Compound; Space group; Theory; Result
Ta₂HfSi₆; C222; r2SCAN; phonon-limited resistivity at 300 K 15.1 μΩ cm
Ga₂SeS; P3m1; rVV10; calculated band gap 0.68 eV